When SiC (P-6m2, hexagonal) is calculated with DFT-PBEsol, the elastic constant C33 is 534.5 GPa, the elastic constant C44 is 103.5 GPa, the Poisson's ratio (Hill average) is 0.186, the longitudinal speed of sound in a polycrystal is 11.60 km/s, the transverse speed of sound in a polycrystal is 7.207 km/s and the elastic Debye temperature is 1067 K. Experiment gives SiC (3C, F-43m) a Debye temperature of 1200 K (quoted as acoustic-phonon Debye temperature, approximate). Experiment gives SiC (phase not stated) a Poisson's ratio of 0.17 (dense ceramic), a longitudinal speed of sound of 11.94 km/s (ceramic, sintered, 3.16 g/cm3) and a transverse speed of sound of 7485 m/s (ceramic).
When ordered GaSb0.5As0.5 (P3m1, trigonal) (P3m1 configuration, 12% heteroatomic pairs) is calculated with DFT-HSE06 (remark: doubtful: it includes the strain energy of another functional's geometry), the energy relative to the P3m1 order with 25% unlike pairs is -1.263 meV/atom.
We ran DFT-PBE on Si8GeCSn6 (Cm) (+2.4% uniaxial strain along [001]) and found that its longest distance from C to its first shell of neighbours is 2.352 Å and its mean transverse strain is -0.777 %.
We ran DFT-HSE06 on LiBiO3 (R-3c, rhombohedral) and found that its calculated smallest direct gap is 1.732 eV. When LiBiO3 (Pccn) is measured, the optical gap is 1.8 eV (diffuse reflectance).
We ran DFT-PBEsol on La2FeAlO6 (R-3, rhombohedral) (+1.6% biaxial strain in (0001), no Poisson relaxation) (remark: doubtful: the run may have ended in a false, metastable or unconverged electronic or spin state) and found that its net magnetic moment is 0.10 μB per atom.
When HfMoN2 (P-6m2) is calculated with SCAN (remark: doubtful: it includes the strain energy of another functional's geometry), the formation energy is -0.98 eV per atom.
When MgTiO3 (C2/c, monoclinic) is calculated with DFT-PBE (remark: doubtful), the hole mass (harmonic mean over directions) is 3.284 m_e.
We ran DFT-r2SCAN on CoAl (Pmm2) (started as Pm) and found that its net magnetic moment is 0.59 μB per atom.
We ran SevenNet-l3i5 (machine-learned potential) on InScZnO4 (R3m, rhombohedral) ((0001) in-plane biaxial strain of +2%) and found that its volume is 13.4 Å³ per atom.
We ran DFT-r2SCAN on ordered Hf0.5Ti0.5C (P4/mmm, tetragonal) and found that its density of states within about 0.2 eV of the Fermi level is 0.125 states/eV per atom, its shear modulus (Hill average) is 190.5 GPa, its Young's modulus (Hill average) is 456.6 GPa, its elastic constant C11 is 504.7 GPa, its elastic constant C12 is 136.3 GPa and its elastic constant C13 is 114.6 GPa.
We ran GLLB-SC on Pb2SbBr (P3m1) (+1.5% biaxial strain in the (0001) plane, other dimensions held) and found that its mean electron effective mass is 0.38 electron masses.
When WSSe (P-3m1, trigonal) is calculated with GFN1-xTB (tight binding), the volume is 17.9 Å³ per atom.